First-principles data

ordered Na₀.₅Li₀.₅TaO₃ in No. 146 by PBE => maximum zone-centre phonon frequency ω_max of the modelled cell 908.1 cm^-1
rocksalt ScAs by PBEsol => maximum zone-centre phonon frequency ω_max of the modelled cell 252.5 cm^-1
ZrSiO4 in I41/amd by MACE-MPA-0+D3(BJ) (machine-learned potential) => maximum zone-centre phonon frequency ω_max of the modelled cell 957.5 cm^-1
GaBiS₃, ultrathin sheet by MACE-MPA-0 (machine-learned potential) => maximum zone-centre phonon frequency ω_max of the modelled cell 320.2 cm^-1